Computed values

vdW-DF-cx run on Sr2TeSe2 (#139), at 3 GPa finished: harmonic average of the effective mass of holes over crystal directions = 0.472 m_e